{"compound": "ordered BaHg0.5Mg0.5O2", "space_group": "P4/mmm", "method": "PBEsol", "calculated band gap [eV]": 0.7}
{"compound": "Mg2HgSeTe2", "space_group": "P3m1", "system": "(0001) in-plane biaxial strain of +2.4%, no out-of-plane cell relaxation", "method": "HSE06@PBE", "calculated band gap [eV]": 1.1}
{"compound": "Ag3CuNi2Sn2", "space_group": "P-4m2", "system": "+1.6% biaxial strain in the (001) plane", "method": "BLYP", "remark": "doubtful: it relaxed to a cell whose proportions differ from the given one's by over 8%", "calculated band gap [eV]": 0.0}
{"compound": "ZrNb2O6", "space_group": "Immm", "system": "biaxial ε∥ = -2.25%, (001) plane", "method": "PBE", "calculated band gap [eV]": 0.0}